First-principles data

MgNiSi (space group P4/nmm) by r²SCAN+rVV10 → DOS near EF (about ±0.4 eV) 0.498 states/eV per atom
Sn3Ge2S2Se8 (space group Cm, No. 8), 2D form, 1 monolayer by rVV10 (remark: doubtful) → electron affinity (EA) 5.8 eV
HfRu2Ge (space group Fm-3m, No. 225), (110) face, 6.6 Å slab by HSE12s (remark: doubtful: it includes the strain energy of another functional's geometry) → surface energy σ 2.6 J m⁻²
Rh8Ni (space group I4/mmm, No. 139), (001) face, 3.8 Å slab by HSE → DOS near EF (about ±0.2 eV) 1.251 states/eV per atom
Ag2HgSiS4 (space group I-42m, No. 121), Sb_Hg defect, site fraction 1/4 by TASK (remark: doubtful: the moment doesn't fit the electron count, so bands are partly filled on this k-mesh) → net magnetic moment of the simulation cell (spin only) 0.753 μ_B, largest local magnetic moment (spin contribution) 0.269 μ_B
WSTe (space group F-43m, No. 216), (001) face, 10.2 Å slab by MACE-MPA-0 (machine-learned potential) → surface energy σ 0.4 J m⁻²
AgC2N2H4S (space group P-1, No. 2) by HISS → calculated widest band gap in the vicinity of the Fermi level 4.734 eV, calculated energy separation between the highest filled and lowest empty states 4.734 eV
Na2Li2PbSb2, (10-11) thin film, slab thickness of about 8 Å, indexed in the ordered cell, Li atoms nearest the surface replaced with Cu by GGA-PBEsol → ionization potential (IP) 3.9 eV
Cs2AgAuBr3Cl3 (space group Fmm2) by DFT-LDA (remark: doubtful: it includes the strain energy of another functional's geometry) → formation energy referenced to the I4/mmm phases of Cs2AgAuCl6 and Cs2AgAuBr6 4.663 meV per atom
Au6Cu5In (space group P2/m, No. 10) by GGA-PBEsol → DOS near EF (about ±0.4 eV) 0.301 states/eV per atom
BaHfSe3 (space group Cmcm, No. 63) by HSE → calculated VBM–CBM gap 1.0 eV
Na4PtO4 (space group I4/m, No. 87) by OFR2 (remark: doubtful: a missing or small moment may come from starting with too little spin, or none) → DOS near EF (about ±0.4 eV) 0.755 states/eV per atom
Mo3Si4 (space group I4/mmm, No. 139) by DFT-LDA → DOS near EF (about ±0.4 eV) 0.261 states/eV per atom
Ga5Al3Sb8 (space group Cm), Se substituting for Sb (site 2 of 8), 1 in 24 by HSE (remark: doubtful: it includes the strain energy of another functional's geometry) → substitution energy 0.4 eV
Sn3PtS4Se4 (space group P3m1, No. 156), Ga_Sn defect (site 1 of 3), site fraction 1/9 by r²SCAN+rVV10 → substitution energy 0.4 eV
Ta3W2 (space group I4/mmm), Mo substituting for W, 1 in 10 by r²SCAN+SOC → DOS near EF (about ±0.4 eV) 0.901 states/eV per atom
In4GaPAs4 (space group Cm, No. 8), (010) face, 4.2 Å slab by r²SCAN+rVV10 → calculated smallest direct gap 1.966 eV
SrCa3Pd4Ag4 (space group Pmm2, No. 25) by r²SCAN → mean atomic volume 21 Å³ per atom
CsLiCdTe2 (space group I-4m2), (100) surface, 4.6 Å film by r²SCAN → electron affinity (EA) 2.3 eV
SiO2 (space group C2/m), H substituting for O (site 4 of 8), 1 in 24 by r²SCAN → substitution energy 7.1 eV
NaLiMgCoF6 (space group R3, No. 146) by r²SCAN → mean atomic volume 11 Å³ per atom
CaLaPdCu (space group F-43m, No. 216), Sr_La defect, site fraction 1/8 by r²SCAN → length of lattice vector a 7.194 angstrom, ⟨d⟩ from the doped site to its 8 NNs 3.228 angstrom, ΔV/V (per-atom volumes) 0.310 %
HgZnSeTe (space group Pmn21, No. 31), (100) face, 8.5 Å slab by TM (remark: doubtful: it includes the strain energy of another functional's geometry) → surface energy σ 0.2 J m⁻²
Hf2NiAsP (space group P63/mmc, No. 194), Pt_Ni defect, site fraction 1/6 by HSE → substitution energy 0.3 eV